First-principles data

trigonal PuInCdBr6 in No. 163 by r²SCAN+rVV10 -> splitting between the top valence band and the next same-spin band 0.00 eV, energy distance to the opposite-spin VBM 0.28 eV
monoclinic WFe2Sr3O9 in No. 12 by r²SCAN+U -> splitting between the top valence band and the next same-spin band 0.00 eV
triclinic TiNpCsS4 in No. 2 by r²SCAN+rVV10 -> splitting between the top valence band and the next same-spin band 0.01 eV
trigonal Pu2NaCs3O9 in No. 164 by DFT-r2SCAN -> splitting between the top valence band and the next same-spin band 0.00 eV
trigonal VPuNaBr6 in No. 163 by r²SCAN+U+rVV10 -> splitting between the top valence band and the next same-spin band 0.00 eV, energy distance to the opposite-spin VBM 1.68 eV
trigonal Fe4Rb2O7 in No. 162 by r²SCAN+U -> splitting between the top valence band and the next same-spin band 0.61 eV
monoclinic Ni3Sr2F10 in No. 12 by r²SCAN+U -> splitting between the top valence band and the next same-spin band 0.00 eV
monoclinic NpYRb2S4 in No. 10 by r²SCAN+rVV10 -> splitting between the top valence band and the next same-spin band 0.00 eV
FrMo3O8 in P-3m1 by r²SCAN+U -> splitting between the top valence band and the next same-spin band 0.14 eV
ThCmO4 in I41/amd by DFT-r2SCAN -> splitting between the top valence band and the next same-spin band 0.00 eV
monoclinic NpLaK2S4 in No. 10 by r²SCAN+rVV10 -> splitting between the top valence band and the next same-spin band 0.22 eV
monoclinic Mo2Ba3O8 in No. 5 by r²SCAN+U -> splitting between the top valence band and the next same-spin band 0.00 eV